First-principles data

AgRuGa (No. 47) | SOGGA | volume per atom 17.6 Å3/atom
MgSn₂S₃ (No. 139) | r2SCAN | volume per atom 23.3 Å3/atom
Ga₇P₂As₂Sb₃ (No. 160) | PBEsol | volume per atom 24.4 Å3/atom
Ti₂IrSi₂ (No. 127) | r2SCAN | volume per atom 14.6 Å3/atom